Simulation summary

1. alpha-alumina, C_Al-v_O, net spin 1 μB at charge 0 and 2 μB at charge -1: DD-r2SCAN (remark: it has rearranged away from the named sites; one charge is never the lowest (negative U); the same atoms are lower as another defect) E(0/1-) - E_VBM 5.30 eV, E_CBM - E(0/1-) 4.85 eV